Computed values

NbTiGe2 (space group P2/m) was studied in r2SCAN, where its average distance from the Nb site to its 12 nearest neighbors equals 2.890 Å.